Simulation summary

[rev-vdW-DF2] O elimination from adsorbed MoO₂(acac)2, giving MoO(acac)2* and O*, on Mo(110) at an H precoverage of 4.6 nm⁻², 1.75 nm² cell, acac: acetylacetonate: length of the breaking Mo-O bond in the transition state = 2.91 Å, absolute value of the transition-state imaginary frequency, frozen slab = 139 cm⁻¹, transition-state net Bader charge of the adsorbate = -2.60 e, zero-point energy contribution to the forward activation barrier = -0.03 eV